Computed values

tetragonal ZrZnLi<sub>2</sub>O<sub>4</sub> in I-4m2; TASK; theoretical TASK lowest direct band gap minus fundamental band gap 1.27 eV
tetragonal Be<sub>3</sub>Mn in P4/mmm; r2SCAN; net magnetic moment μ 0.00 μB per atom
tetragonal ZnTcSc<sub>2</sub> in P4/mmm; r2SCAN; lowest principal resistivity ρ<sub>min</sub> at 300 K (phonon scattering only) 24.30 μΩ·cm; maximum-to-minimum directional resistivity ratio 1.34; Ziman resistivity ρ<sub>e</sub>-ph at T = 77 K (r²SCAN) 5.12 μΩ·cm; temperature coefficient of the phonon-limited resistivity at 300 K in r2SCAN 0.357 % per K; Drude relaxation time at 300 K (r2SCAN) 5.9 fs; r2SCAN plasma frequency 5.33 eV
monoclinic RbCsH<sub>2</sub>Br<sub>4</sub> in C2/m; r2SCAN+rVV10; theoretical density 3.20 g/cc; ΔE vs. competing phases 31 meV per atom; cohesive energy per atom 2.67 eV atom⁻¹
TlInS2 in R-3m; r2SCAN, averaged at 300 K; average hole effective mass 0.39 m₀
hexagonal AlZn<sub>3</sub>CuCa in P-6m2; r2SCAN; ρ(300 K) 15.1 μΩ·cm
Al2TiO5 in Cm; r2SCAN; net magnetic moment μ 0.00 μB per atom
rock salt indium(II) selenide in Fm-3m; PBEsol; ρ(300 K) 36.2 μΩ·cm
cubic HgCsBO<sub>3</sub> in P2<sub>1</sub>3; an optimally tuned hybrid with spin-orbit coupling; theoretical bandgap 2.76 eV
cubic Ru<sub>2</sub>Mg<sub>3</sub> in P4<sub>1</sub>32; PBEsol; PBEsol orientation-averaged coefficient of linear thermal expansion α at 300 K in the full quasiharmonic approximation 11.4 ×10⁻⁶ K⁻¹; magnitude ratio of negative to positive mode contributions to the CTE at 300 K (PBEsol) 0.0 %
monoclinic ZnAgCsTe<sub>2</sub> in P2<sub>1</sub>/c, temperature: 300; Boltzmann equation in PET-MAD, on a structure that the potential relaxed and DFT didn't; direction-averaged lattice thermal conductivity at 300 K from the phonon BTE with a machine-learning interatomic potential 0.43 W/(m·K); largest principal value of the lattice thermal conductivity tensor at 300 K (machine learning interatomic potential, phonon BTE) 0.52 W/(m·K); lowest directional lattice thermal conductivity at 300 K from the Boltzmann transport equation with a machine-learning interatomic potential 0.35 W/(m·K); κ<sub>L</sub> anisotropy (max/min) at 300 K from the phonon BTE with an ML potential 1.49; isotopically pure mean κ<sub>L</sub> at 300 K (MLIP, BTE) 0.43 W/(m·K); mean relative phonon linewidth at 300 K (BTE, machine-learning potential) 5.5 %
CsTa2HO5 in I41md; at 0 K, r2SCAN; largest component of the clamped Pockels tensor 25.44 pm/V; clamped n³r along the optimal direction 230.3 pm/V; maximum clamped n³r/ε (ε along the applied field) 6.11 pm/V